Compound	Space group	Functional	Result
La3AgSnS7	P63	r²SCAN	electronic permittivity 6.82; lowest optical vibration at Γ 33 cm⁻¹; highest vibration at Γ, with the longitudinal shift 399 cm⁻¹; mean frequency of the polar vibrations 106 cm⁻¹
IrSbTe	P213	r²SCAN	electronic permittivity 17.70
rhombohedral barium fluorosilicate	R-3m, No. 166	r²SCAN	electronic permittivity 2.18
tetragonal CaTiN<sub>2</sub>	P4/nmm, No. 129	r²SCAN	electronic permittivity 7.38; lowest optical vibration at Γ 130 cm⁻¹; highest vibration at Γ, with the longitudinal shift 877 cm⁻¹
monoclinic magnesium thiocyanate	P2<sub>1</sub>/c, No. 14	r²SCAN	electronic permittivity 3.36; lowest optical vibration at Γ 43 cm⁻¹; highest vibration at Γ, with the longitudinal shift 2127 cm⁻¹
lithium sodalite (Li<sub>4</sub>Al<sub>3</sub>Si<sub>3</sub>O<sub>12</sub>Cl)	-	r²SCAN	electronic permittivity 2.37
RhO(OH)	Pmn21	r²SCAN	electronic permittivity 8.97; lowest optical vibration at Γ 205 cm⁻¹; highest vibration at Γ, with the longitudinal shift 2001 cm⁻¹; mean frequency of the polar vibrations 428 cm⁻¹
monoclinic Li<sub>2</sub>TiS<sub>3</sub>	C2/c, No. 15	r²SCAN	electronic permittivity 10.66; lowest optical vibration at Γ -130 cm⁻¹; highest vibration at Γ, with the longitudinal shift 415 cm⁻¹